the reaction MoOF4(g) + 3 CO(g) → Mo(s) + 2 CF2O(g) + CO2(g) by ωB97M(2) with measured sublimation enthalpies (remark: the same calculation in ωB97M-V missed its lab check) -> reaction enthalpy ΔH at T = 298 K 0.65 eV
reaction Ru(dmbd)(CO)3(g) + 3 O2(g) → Ru(s) + 9 CO(g) + 5 H2(g), dmbd: 2,3-dimethylbutadiene by ωB97M-V with measured sublimation enthalpies (remark: this method missed its lab check) -> reaction enthalpy ΔH at T = 298 K -5.54 eV
reaction RhH(PF3)4(g) + 23/2 CH3CH(CH3)OH(g) → Rh(s) + 23/2 CH3C(CH3)O(g) + 4 PH3(g) + 12 HF(g) by CCSD(T) with measured sublimation enthalpies -> reaction enthalpy ΔH at T = 298 K 14.31 eV
reaction Ir(Me-amd)(CO)2(g) → Ir(s) + CH3NC(CH3)NCH2(g) + 2 CO(g) + 1/2 H2(g), Me-amd: N,N'-dimethylacetamidinate by CCSD(T) with measured sublimation enthalpies -> reaction enthalpy ΔH at T = 298 K 2.01 eV